Formula & Symmetry & Theory & Voigt–Reuss–Hill shear modulus [GPa] & Aggregate Young's modulus Y (VRH) [GPa] & Poisson's ratio (Hill) \\
\hline
ZrSn2S2Se4 & C2/m & rVV10 & 15.77 & 40.84 & 0.294 \\